Simulation summary

crystal, case, method, remark, weakening of adsorption relative to the clean surface (positive if weaker) [eV]
BH3 adsorbed on Mo(321) precovered with 1.8 acac per nm², "1.67 nm² cell, acac: acetylacetonate", RPBE//rev-vdW-DF2, the same calculation in rev-vdW-DF2 missed its lab check on clean surfaces; the layer has a lower arrangement that the search missed; the clean surface's cell may differ in width, -0.12
COOH adsorbed on Ru(0001) precovered with 3.1 Me-amd per nm², "1.59 nm² cell, Me-amd: N,N'-dimethylacetamidinate", r²SCAN+rVV10//rev-vdW-DF2, the same calculation in rev-vdW-DF2 missed its lab check on clean surfaces; the clean surface's cell may differ in width, 0.14